Simulation summary

1. amorphous oxide of In and Ga in the atomic ratio 2:1, In atom (bonded to 5 O; 2.95 Å from the defect) at interstitial H (charge +1; as a hydroxyl; nearest metals Ga at 2.2 Å, Ga at 2.5 Å, In at 2.7 Å, In at 2.8 Å and Ga at 2.8 Å): r²SCAN (remark: not checked against measurements; a learned potential made the glass; without the cell's charged background, about 0.2 eV higher per unit of positive charge; with the core hole its sign may differ) initial-state In 1s binding-energy shift (relative to its element's mean in the defect-free film) -0.05 eV, initial-state In 1s binding-energy shift (relative to the same atom without the defect) 0.03 eV
2. amorphous oxide of In and Zn in the atomic ratio 2:1, In atom (bonded to 6 O; 3.50 Å from the defect) at an O vacancy holding one H (charge -1; as H on metal; the missing O was bonded to 3 In; nearest metals In at 1.7 Å, In at 2.3 Å, In at 2.5 Å, In at 3.0 Å and In at 3.0 Å): r²SCAN (remark: not checked against measurements; a learned potential made the glass; the structure isn't a minimum in HSE06; it may ionize in a larger cell; metals trap two of the electrons, and in HSE06 such forms are almost never as stable as charge +1; without the cell's charged background, about 0.2 eV higher per unit of positive charge; with the core hole its sign may differ) initial-state In 1s binding-energy shift (relative to its element's mean in the defect-free film) -0.14 eV, initial-state In 1s binding-energy shift (relative to the same atom without the defect) -0.11 eV
3. amorphous phase of In-Ga-Zn-O with 3:1:1 cation stoichiometry, In atom (bonded to 6 O; 3.09 Å from the defect) at an O vacancy with one H 3.4 Å away (charge -1; as H on metal; the missing O was bonded to 2 In, 1 Ga and 1 Zn; the metals nearest to the vacant site are In at 1.9 Å, In at 1.9 Å, In at 2.5 Å, Zn at 2.5 Å and Ga at 3.3 Å): r²SCAN (remark: not checked against measurements; a learned potential made the glass; metals trap two of the electrons, and in HSE06 such forms are almost never as stable as charge +1; without the cell's charged background, about 0.2 eV higher per unit of positive charge; with the core hole its sign may differ) initial-state In 1s binding-energy shift (relative to its element's mean in the defect-free film) -0.10 eV, initial-state In 1s binding-energy shift (relative to the same atom without the defect) 0.10 eV
4. amorphous phase of In-Ga-Zn-O with 2:3:1 cation stoichiometry, In atom (bonded to 6 O; 3.77 Å from the defect) at interstitial H (charge +1; as a hydroxyl; nearest metals Ga at 2.4 Å, Ga at 2.7 Å, Ga at 2.7 Å, Ga at 3.4 Å and In at 3.5 Å): r²SCAN (remark: not checked against measurements; a learned potential made the glass; without the cell's charged background, about 0.2 eV higher per unit of positive charge; with the core hole its sign may differ) initial-state In 1s binding-energy shift (relative to its element's mean in the defect-free film) 0.15 eV, initial-state In 1s binding-energy shift (relative to the same atom without the defect) 0.11 eV
5. amorphous phase of In-Ga-Zn-O with 3:1:2 cation stoichiometry, In atom (bonded to 6 O; 3.92 Å from the defect) at an O vacancy holding one H (charge +1; as H on metal; the missing O was bonded to 1 In and 2 Zn; nearest metals Zn at 1.9 Å, Zn at 2.0 Å, In at 2.1 Å, In at 3.3 Å and Ga at 3.4 Å): r²SCAN (remark: not checked against measurements; a learned potential made the glass; without the cell's charged background, about 0.2 eV higher per unit of positive charge; with the core hole its sign may differ) initial-state In 1s binding-energy shift (relative to its element's mean in the defect-free film) -0.26 eV, initial-state In 1s binding-energy shift (relative to the same atom without the defect) 0.03 eV
6. amorphous phase of In-Ga-Zn-O with 2:1:1 cation stoichiometry, In atom (bonded to 5 O; 3.55 Å from the defect) at an O vacancy with one H 3.4 Å away (charge -1; as H on metal; the missing O was bonded to 3 In and 1 Zn; the metals nearest to the vacant site are Ga at 1.6 Å, In at 1.7 Å, In at 2.4 Å, Zn at 3.0 Å and In at 3.6 Å): r²SCAN (remark: not checked against measurements; a learned potential made the glass; metals trap two of the electrons, and in HSE06 such forms are almost never as stable as charge +1; without the cell's charged background, about 0.2 eV higher per unit of positive charge; with the core hole its sign may differ) initial-state In 1s binding-energy shift (relative to its element's mean in the defect-free film) 0.31 eV, initial-state In 1s binding-energy shift (relative to the same atom without the defect) 0.00 eV
7. amorphous In-Ga-Zn oxide (In:Ga:Zn = 4:1:1), In atom (bonded to 5 O; to 6 O without the defect; 2.39 Å from the defect) at an O vacancy (charge 0; the missing O was bonded to 3 In and 2 Zn; nearest metals In at 1.5 Å, In at 2.3 Å, In at 2.4 Å, Zn at 2.4 Å and Zn at 2.5 Å): r²SCAN (remark: not checked against measurements; a learned potential made the glass; with the core hole its sign may differ) initial-state In 1s binding-energy shift (relative to its element's mean in the defect-free film) 0.09 eV, initial-state In 1s binding-energy shift (relative to the same atom without the defect) 0.40 eV
8. amorphous phase of In-Ga-Zn-O with 2:1:3 cation stoichiometry, In atom (neighbours O at 2.10, 2.16, 2.16, 2.45 and 2.47 Å; H at 1.83 Å; nearest metal Zn at 3.03 Å; 1.83 Å from the defect) at an O vacancy holding two H (charge 0; as two H on metals; the missing O was bonded to 4 In; nearest metals In at 2.2 Å, In at 2.3 Å, In at 2.4 Å, In at 2.8 Å and Zn at 3.0 Å): r²SCAN (remark: not checked against measurements; a learned potential made the glass; with the core hole its sign may differ) initial-state In 1s binding-energy shift (relative to its element's mean in the defect-free film) 0.14 eV, initial-state In 1s binding-energy shift (relative to the same atom without the defect) 0.10 eV